Simulation summary

compound & space group & system & functional & result \\
\hline
WMo3Zr2O16 & P1 & -1% biaxial strain in the (001) plane & DFT-PBEsol & calculated electronic band gap 2.98 eV \\
Ga2AlPS3 & Cm & - & evGW@r2SCAN & calculated electronic band gap 3.02 eV \\
Ag2Cr3TaS8 & R-3m & spins parallel & DFT (LDA) & net magnetic moment μ 0.62 μB per atom \\
CrNbW6Ta2 & Amm2 & - & r2SCAN+rVV10 & average volume per atom 15.9 Å3/atom \\